First-principles data

r2SCAN run on Zr2Ti2BiAs in #107 finished: states at the Fermi level per eV per atom of its element (Zr 4d) = 0.56, states at the Fermi level per eV per atom of its element (Ti 3d) = 1.00, states at the Fermi level per eV per atom of its element (Bi 6s) = 0.004, states at the Fermi level per eV per atom of its element (Bi 6p) = 0.052, states at the Fermi level per eV per atom of its element (As 4s) = 0.007, states at the Fermi level per eV per atom of its element (As 4p) = 0.055
HSE06 run on Ba2ZnH6 in #225 finished: theoretical least direct gap = 2.77 eV, theoretical band gap with spin-orbit coupling = 2.77 eV
r2SCAN run on Mn3Co4Al in #139 finished: site moments (Co) = 1.02 μB, site moments (Al) = -0.12 μB
r²SCAN+rVV10 run on RbMgAsI6 in #149 finished: nearest neighbours (As–I) = 2.88 Å, nearest neighbours (Mg–I) = 2.90 Å, nearest neighbours (Rb–I) = 3.57 Å